{"compound": "Fe₃SiW₂", "space_group": "P6₃/mmc", "method": "r²SCAN", "calculated band gap [eV]": 0.00}